First-principles data

Within LDA, rhombohedral ordered Ga$_{0.8}$Al$_{0.2}$P$_{0.6}$Sb$_{0.4}$ in R3m is found to have a volume of 22.9 Å³/atom.

tetragonal I1 La3 O4 in P4/mmm was studied in SG4, where its volume equals 20.2 Å³/atom.

monoclinic C2 F6 S1 in P2$_1$/m was studied in HSE06+D3(BJ), where its theoretical smallest direct gap equals 6.843 eV.

Within r2SCAN+rVV10, monoclinic Ca1 Ge3 S4 in Pm (remark: doubtful: this method may have relaxed the cell to another structure than the given one) is found to have a shear modulus (Hill average) of 29.42 GPa and a Young's modulus (Hill average) of 72.55 GPa.

Within PET-OMat-S (machine-learned potential), InAlB2N4 in Pmm2 (remark: without LO-TO splitting) is found to have a highest zone-center phonon frequency of 894 cm-1.

Within SevenNet-0 (machine-learned potential), rhombohedral Fe$_2$Ni$_2$Ga intermetallic in R$\bar{3}$m is found to have a volume of 11.7 Å³/atom.

Within SevenNet-0 (machine-learned potential), Hf2Rh2AsP in P-4m2 is found to have an elastic constant C44 of 12.36 GPa, a Poisson's ratio (Hill average) of 0.458, a longitudinal speed of sound in a polycrystal of 4.125 km/s, a transverse speed of sound in a polycrystal of 1.145 km/s and an elastic Debye temperature of 147.7 K.

Within PBEsol, tetragonal ordered Na$_{0.5}$Li$_{0.5}$H in P4/mmm is found to have a bulk modulus of 29 GPa.

orthorhombic O4 S3 Y4 in Amm2 was studied in PBEsol, where its formation energy equals -2.98 eV/atom.

tetragonal SrGa$_6$ intermetallic in P4/mmm was studied in HSE06, where its formation energy equals -0.28 eV/atom.

Within GFN1-xTB (tight binding), trigonal ordered GaP$_{0.5}$As$_{0.5}$ in P3m1 ((0001)-plane biaxial strain: +1%) is found to have an energy relative to the unstrained cell of 2.029 meV/atom and a mean in-plane stress, positive in tension of 1.381 GPa.

orthorhombic Ge2 Mo1 Si2 Ti1 in Amm2 was studied in PBEsol, where its lowest optical phonon at the zone centre (negative if imaginary) equals 135.0 cm⁻¹.

trigonal Al3 As1 N2 in P3m1 was studied in HSE06 (remark: without LO-TO splitting), where its highest zone-center phonon frequency equals 714 cm-1.

tetragonal ordered BaAl$_2$Si$_{1.5}$Sn$_{0.5}$ in P$\bar{4}$m2 was studied in LDA, where its density of states within about 0.2 eV of the Fermi level equals 0.374 states/eV per atom.

Within r²SCAN, cubic manganese silicide Mn$_3$Si in Pm$\bar{3}$m is found to have a density of states within about 0.2 eV of the Fermi level of 0.811 states/eV per atom, a mean Fermi velocity of 1.949 10⁵ m/s, a spin polarisation near the Fermi level of -53.31 % and a largest spin moment on one atom of 2.499 μB. Measurements on Mn3Si (DO3, Fm-3m) find an ordered moment of 1.7 μB (for Mn, B site, neutron diffraction).

rhombohedral TaNbCo$_3$Cu intermetallic in R3m ((0001)-plane biaxial strain: -1.5%) was studied in HSE06, where its theoretical band gap equals 0.00 eV.

Sc2Ti3N4 in P-3m1 was studied in r²SCAN (remark: doubtful), where its density of states within about 0.2 eV of the Fermi level equals 0.389 states/eV per atom.

Within r2SCAN+D4, SrMgZn5 in I-4m2 is found to have a volume of 18.2 Å³/atom.

tetragonal CoNi$_3$ intermetallic in I4/mmm was studied in PBEsol, where its volume equals 10.4 Å³/atom.

tetragonal zirconium ruthenium antimonide ZrRu$_2$Sb in P4/mmm was studied in PET-MAD-S 1.6 (machine-learned potential), where its elastic constant C44 equals 58.57 GPa, its Poisson's ratio (Hill average) equals 0.303, its longitudinal speed of sound in a polycrystal equals 5.104 km/s, its transverse speed of sound in a polycrystal equals 2.711 km/s and its elastic Debye temperature equals 351.9 K.

Within HSE06, orthorhombic tin cadmium telluride SnCd$_2$Te$_3$ in Pmn2$_1$ is found to have a theoretical band gap of 1.85 eV.

K2SCl6 in Fm-3m was studied in r²SCAN, where its hole mass (harmonic mean over directions) equals 1.929 m_e.

LaBiSc2O6 in R3 was studied in PBEsol, where its elastic Debye temperature equals 436.2 K.

Within r²SCAN, monoclinic As1 Ge1 P1 Zn1 in Cc is found to have a formation energy of -0.26 eV/atom.